Calculated properties

PbRu4Sc5 in P4/mmm, tetragonal | r2SCAN | Sc 3d PDOS at EF (states/eV/Sc atom) 0.36 | Ru 4d PDOS at EF (states/eV/Ru atom) 0.28 | Pb 6s PDOS at EF (states/eV/Pb atom) 0.033 | Pb 6p PDOS at EF (states/eV/Pb atom) 0.22
Zn2Sr3Ge3 in Cmcm, orthorhombic | r2SCAN | absorptive part of the interband relative permittivity at 3 eV 19 | absorptive part of the interband relative permittivity at 5 eV 5.5
Na3FePd2O6 in P-1 | r²SCAN+U | average Bader volume of Na 7.6 Å3 | average Bader volume of Fe 7.9 Å3 | average Bader volume of Pd 12.8 Å3 | average Bader volume of O 12.9 Å3
MgB2F8 in C2/c, monoclinic | r²SCAN+rVV10 | B quadrupolar coupling constant CQ (absolute value) 0.813 MHz | highest nuclear quadrupole resonance frequency of boron 0.407 MHz